| Crystal | Space group | Method | Average interband dielectric loss factor ε″ over the 800–2500 nm band |
|---|---|---|---|
| orthorhombic NbPdCu2 | Pmmn | r2SCAN | 32 |
| hexagonal HfVCAs | P63mc | r2SCAN | 40 |
| orthorhombic Sc3AsN | Cmcm | r2SCAN | 15 |
| Ru4Ir5 | I4/mmm | r2SCAN | 60 |
| tetragonal Y2Ir4ZnGe3 | P-4m2 | r2SCAN | 27 |
| Au5ZnIn | Cmcm | r2SCAN | 36 |
| tetragonal Fe2Pt3Cu | P4/mmm | r2SCAN | 25 |
| hexagonal LaNi2Pt3 | P6/mmm | r2SCAN | 52 |
| rhombohedral LiFe6Ge5 | R-3m | r2SCAN | 39 |
| orthorhombic MgCu5Au7 | Imm2 | r2SCAN | 38 |
| tetragonal BaPd2P4 | I4/mmm | r2SCAN | 17 |
| tetragonal Er2Au2Sn | P42/mnm | r2SCAN | 44 |
| monoclinic Y2AlSiC | P21/m | r2SCAN | 13 |
| La2MgZn4Ge3 | P-4m2 | r2SCAN | 35 |
| Ag3SiS4 | Pmn21 | r2SCAN | 5.7 |
| tetragonal Ce3Ir2B2N3 | I4/mmm | r2SCAN | 18 |
| tetragonal Y2MgZn4Ga3 | P-4m2 | r2SCAN | 29 |
| Sr3Si5 | P-62m | r2SCAN | 11 |
| hexagonal Sc4GaN2S | P-6m2 | r2SCAN | 16 |
| ScTiIn2 | P4/mmm | r2SCAN | 22 |
| trigonal Ti2Ru3Ga | P-3m1 | r2SCAN | 19 |
| tetragonal HfTi2Bi | P4/mmm | r2SCAN | 26 |
| monoclinic VSe2 (vanadium(IV) selenide) | C2/m | r2SCAN+rVV10 | 14 |
| monoclinic La4SbAs2Se | P2/m | r2SCAN+rVV10 | 1.0 |